First-principles data

Task: estimate the DFT (r2SCAN) result for Si substituting for Ti at the asymmetric 82° grain boundary (-1 3 -2)/(-1 0 1) in C54 TiSi2 (lowest arrangement found, 2.48 antisite atoms per nm², with a the shortest axis and c the longest) (remark: not checked against measurements).
Answer: segregation energy from a substitutional site in bulk TiSi2 (negative if bound) (mean per antisite atom) -2.30 eV